First-principles data

crystal, space group, case, theory, remark, result
MgScGa, P31m, -, LDA, -, density of states within about 0.4 eV of the Fermi energy 0.467 states/eV per atom
NbSi, P213, "V substituting for Nb, 1 in 16", WC, -, density of states within about 0.4 eV of the Fermi energy 0.526 states/eV per atom
SrMg2Rh2, "I4/mmm, tetragonal", -, HISS, -, density of states within about 0.4 eV of the Fermi energy 0.281 states/eV per atom
Chevrel phase CaMo6S8, -, "selenium-for-sulfur substitution (SeS) (next to 1 Ca and 3 Mo), 1 in 16", r2SCAN+SOC, -, density of states within about 0.4 eV of the Fermi energy 0.501 states/eV per atom
Ba2As, Fm-3m, "neutral As vacancy, 24-atom cell", LDA, -, density of states within about 0.4 eV of the Fermi energy 0.944 states/eV per atom
TaCo2Al5, "I4/mmm, tetragonal", "neutral tantalum monovacancy (VTa), 40-atom cell", LDA, -, density of states within about 0.4 eV of the Fermi energy 0.365 states/eV per atom
Sc2CuAg3Al6, P-6m2, -, GGA-PBEsol, -, density of states within about 0.4 eV of the Fermi energy 0.318 states/eV per atom
Ta2W3S9Se, "R3m, rhombohedral", "neutral tungsten monovacancy (VW) (site 1 of 3), 45-atom cell", HSE, -, density of states within about 0.4 eV of the Fermi energy 0.296 states/eV per atom
La2Pd4As3P, P-4m2, -, OFR2, -, density of states within about 0.4 eV of the Fermi energy 0.381 states/eV per atom
ScNi6P4, "P-6m2, hexagonal", "neutral carbon interstitial (C_i), 33-atom cell", r²SCAN, -, density of states within about 0.4 eV of the Fermi energy 0.431 states/eV per atom
Be12W, "I4/mmm, tetragonal", "neutral beryllium monovacancy (VBe) (10-fold site), 52-atom cell", r²SCAN, -, density of states within about 0.4 eV of the Fermi energy 0.142 states/eV per atom
CaMgSn, "Pnma, orthorhombic", -, r²SCAN, -, density of states within about 0.4 eV of the Fermi energy 0.126 states/eV per atom
Sn3Si4C3, P1, -, SG4, -, density of states within about 0.4 eV of the Fermi energy 0.206 states/eV per atom
MgZr12Al3, "P4/mmm, tetragonal", -, r2SCAN+rVV10, -, density of states within about 0.4 eV of the Fermi energy 0.840 states/eV per atom
MgCo6P4, "P-6m2, hexagonal", "tellurium-for-phosphorus substitution (TeP) (9-fold site), 1 in 12", HSE, -, density of states within about 0.4 eV of the Fermi energy 0.404 states/eV per atom
Ta8Al, "I4/mmm, tetragonal", "neutral tantalum monovacancy (VTa) (next to 1 Al and 13 Ta), 27-atom cell", r²SCAN, -, density of states within about 0.4 eV of the Fermi energy 0.906 states/eV per atom
AgBi2F8, C2/m, "neutral F vacancy (next to 2 Ag), 33-atom cell", BEEF-vdW, -, density of states within about 0.4 eV of the Fermi energy 0.180 states/eV per atom
Hf3Zr4N7, "R3, rhombohedral", "sulfur-for-nitrogen substitution (SN) (site 2 of 3), 1 in 14", GGA-PBEsol, -, density of states within about 0.4 eV of the Fermi energy 0.337 states/eV per atom
ZrPd3Hg4, "I4/mmm, tetragonal", -, GGA-PBEsol, -, density of states within about 0.4 eV of the Fermi energy 0.821 states/eV per atom; VRH shear modulus G 24.80 GPa; polycrystalline Young's modulus (Hill) 69.85 GPa; maximum zone-centre vibrational frequency of the computational cell 200.2 cm⁻¹; polycrystalline Poisson's ratio ν (Hill average) 0.408; longitudinal wave velocity of the polycrystalline aggregate 3.405 km/s
ZrPtGe, Pnma, -, LDA, -, density of states within about 0.4 eV of the Fermi energy 0.301 states/eV per atom
GdMnSi, "P4/nmm, tetragonal", "neutral silicon monovacancy (VSi), 24-atom cell", GGA-PBEsol, -, density of states within about 0.4 eV of the Fermi energy 0.967 states/eV per atom; spin polarization near the Fermi level -20.73 %; net spin magnetization integrated over the cell 75.32 μ_B; highest spin magnetic moment among all atomic sites 7.144 μ_B
BaIrSnGe, P4/nmm, "Pt substituting for Ir, 1 in 8", HSE, -, density of states within about 0.4 eV of the Fermi energy 0.374 states/eV per atom
ZrW2, "P6_3/mmc, hexagonal", -, r2SCAN+SOC, -, density of states within about 0.4 eV of the Fermi energy 0.567 states/eV per atom
Pd2B, "Pnnm, orthorhombic", "aluminum-for-boron substitution (AlB), 1 in 8", HSE, -, density of states within about 0.4 eV of the Fermi energy 0.210 states/eV per atom
α-WP2, -, "silver-for-tungsten substitution (AgW), 16.7% Ag", LDA, -, density of states within about 0.4 eV of the Fermi energy 0.361 states/eV per atom
BaAu8Cu4, "C2/m, monoclinic", "neutral gold antisite on the copper site (AuCu), 26-atom cell", r²SCAN, doubtful, density of states within about 0.4 eV of the Fermi energy 0.241 states/eV per atom
Sr8ZnBi5, "I-4, tetragonal", "neutral bismuth self-interstitial (Bi_i), 28-atom cell", optPBE-vdW, doubtful: a label or description may not fit the structure that was computed, density of states within about 0.4 eV of the Fermi energy 0.252 states/eV per atom
W3Ag, Pm-3m, "Nb substituting for W, 1 in 24", v2-sregTM, -, density of states within about 0.4 eV of the Fermi energy 0.613 states/eV per atom
Cr3As, "Pm-3n, cubic", "neutral carbon interstitial (C_i), 32-atom cell", r²SCAN, -, density of states within about 0.4 eV of the Fermi energy 0.861 states/eV per atom
ordered Hf1.5Zr0.5TiN2, "Cm, monoclinic", -, r2SCAN+rVV10, -, density of states within about 0.4 eV of the Fermi energy 0.408 states/eV per atom
In3BiTe4, Pmmn, "Zn substituting for In (site 2 of 2), 1 in 12", GGA-PBEsol, -, density of states within about 0.4 eV of the Fermi energy 0.435 states/eV per atom
TiAu4, "C2/m, monoclinic", "cobalt-for-gold substitution (CoAu), 1 in 24", r²SCAN, -, density of states within about 0.4 eV of the Fermi energy 0.405 states/eV per atom